First-principles data

CsBa2Bi4O12 (P4/mmm) by r2SCAN+rVV10 => net magnetic moment μ 0.0 μB/atom